Task: estimate the HSE06 result for B2 Ce1 In1 O6 (R-3, no. 148) (remark: the magnetic order is undecided).
Answer: magnetic moment 0.10 μB/atom

Task: estimate the r²SCAN result for N4 Y1 Zr4 (I4/m, no. 87).
Answer: magnetic moment 0.00 μB/atom

Task: estimate the r²SCAN result for Ac1 I2 O2 Sm1 (Pmma, no. 51) (remark: 4f moments left out).
Answer: magnetic moment 0.00 μB/atom

Task: estimate the r²SCAN result for B9 C19 K3 N4 (R3m, no. 160).
Answer: magnetic moment 0.00 μB/atom

Task: estimate the r²SCAN+rVV10 result for Al7 As7 Ga6 Mo1 O1 Sb6 (P1, no. 1) (remark: the magnetic order is undecided).
Answer: magnetic moment 0.14 μB/atom

Q: What does r²SCAN give for Cl14 Mg9 S8 (P-1, no. 2)?
A: The magnetic moment is 0.00 μB/atom.

Q: What does r²SCAN give for Ge1 O3 Zr1 (P2_1/c, no. 14)?
A: The magnetic moment is 0.00 μB/atom.

Q: What does HSE06 give for As1 Na3 (P6_3/m, no. 176)?
A: The magnetic moment is 0.00 μB/atom.

Task: estimate the r²SCAN+rVV10 result for Gd1 Hg30 Li1 S24 Se8 (P1, no. 1) (remark: the magnetic order is undecided).
Answer: magnetic moment 0.11 μB/atom

Task: estimate the r²SCAN result for B1 Ga1 O5 Zn2 (Pbam, no. 55).
Answer: magnetic moment 0.00 μB/atom

Task: estimate the r²SCAN result for NaCa4SiS4 (Pban).
Answer: magnetic moment 0.00 μB/atom

Task: estimate the vdW-DF3-opt2 result for In3 Se11 W4 (P-3, no. 147).
Answer: magnetic moment 0.00 μB/atom